DFT results

scalar-relativistic Hartree-Fock predicts that a pair of neutral Ar and Ge atoms in vacuum (lowest-energy state found, zero impact parameter, as a function of c.m. collision energy) (remark: not checked against measurements) has a distance of closest approach at 1000 eV of 0.519 Å and a distance of closest approach at 3000 eV of 0.3452 Å.
scalar-relativistic Hartree-Fock gives a pair of neutral Cl and Ni atoms in vacuum (lowest-energy state found, zero impact parameter, as a function of c.m. collision energy) (remark: not checked against measurements) a distance of closest approach at 1 eV of 1.689 Å, a distance of closest approach at 3 eV of 1.613 Å, a distance of closest approach at 10 eV of 1.417 Å, a distance of closest approach at 30 eV of 1.175 Å, a distance of closest approach at 100 eV of 0.893 Å and a distance of closest approach at 300 eV of 0.689 Å.
scalar-relativistic r2SCAN predicts that a pair of neutral Ar and Pd atoms in vacuum (lowest-energy state found, zero impact parameter, as a function of c.m. collision energy) (remark: not checked against measurements) has a distance of closest approach at 1 eV of 1.943 Å, a distance of closest approach at 3 eV of 1.773 Å, a distance of closest approach at 10 eV of 1.543 Å, a distance of closest approach at 30 eV of 1.302 Å, a distance of closest approach at 100 eV of 1.027 Å and a distance of closest approach at 300 eV of 0.803 Å.
scalar-relativistic Hartree-Fock gives an isolated pair of neutral O and Zn atoms (lowest electronic state found, head-on collision, by centre-of-mass energy) (remark: not checked against measurements) a distance of closest approach at 1000 eV of 0.3899 Å and a distance of closest approach at 3000 eV of 0.2463 Å.
scalar-relativistic r2SCAN predicts that a pair of neutral F and La atoms in vacuum (lowest-energy state found, zero impact parameter, as a function of c.m. collision energy) (remark: not checked against measurements; the basis may hold a barely bound electron too tightly) has a distance of closest approach at 3000 eV of 0.3267 Å.
scalar-relativistic Hartree-Fock predicts that an isolated pair of neutral Rh and Os atoms (lowest electronic state found, head-on collision, by centre-of-mass energy) (remark: not checked against measurements; lacks spin-orbit coupling, which matters here) has a distance of closest approach at 3 eV of 1.976 Å, a distance of closest approach at 10 eV of 1.688 Å, a distance of closest approach at 30 eV of 1.425 Å and a distance of closest approach at 100 eV of 1.178 Å.
scalar-relativistic CCSD(T) predicts that a pair of neutral Rb and Re atoms in vacuum (lowest-energy state found, zero impact parameter, as a function of c.m. collision energy) (remark: not checked against measurements; lacks spin-orbit coupling, which matters here; less sure, as one determinant describes the pair poorly) has a distance of closest approach at 1 eV of 2.518 Å and a distance of closest approach at 3 eV of 2.132 Å.
scalar-relativistic MP2 gives a pair of neutral B and Cd atoms in vacuum (lowest-energy state found, zero impact parameter, as a function of c.m. collision energy) (remark: not checked against measurements) a distance of closest approach at 1000 eV of 0.3917 Å and a distance of closest approach at 3000 eV of 0.2491 Å.
scalar-relativistic ωB97M-V gives an isolated pair of neutral Br and Ba atoms (lowest electronic state found, head-on collision, by centre-of-mass energy) (remark: not checked against measurements) a distance of closest approach at 1 eV of 2.107 Å, a distance of closest approach at 3 eV of 2.023 Å, a distance of closest approach at 10 eV of 1.834 Å, a distance of closest approach at 30 eV of 1.575 Å, a distance of closest approach at 100 eV of 1.245 Å and a distance of closest approach at 300 eV of 0.950 Å.
scalar-relativistic PBE0 gives a pair of neutral Al and Re atoms in vacuum (lowest-energy state found, zero impact parameter, as a function of c.m. collision energy) (remark: not checked against measurements; lacks spin-orbit coupling, which matters here) a distance of closest approach at 1 eV of 1.857 Å, a distance of closest approach at 3 eV of 1.747 Å, a distance of closest approach at 10 eV of 1.547 Å, a distance of closest approach at 30 eV of 1.307 Å and a distance of closest approach at 100 eV of 1.029 Å.
scalar-relativistic r2SCAN gives an isolated pair of neutral Mn and Rb atoms (lowest electronic state found, head-on collision, by centre-of-mass energy) (remark: not checked against measurements) a distance of closest approach at 1000 eV of 0.574 Å and a distance of closest approach at 3000 eV of 0.3963 Å.
scalar-relativistic ωB97M-V predicts that a pair of neutral Hf and Re atoms in vacuum (lowest-energy state found, zero impact parameter, as a function of c.m. collision energy) (remark: not checked against measurements) has a distance of closest approach at 300 eV of 0.973 Å, a distance of closest approach at 1000 eV of 0.753 Å and a distance of closest approach at 3000 eV of 0.575 Å.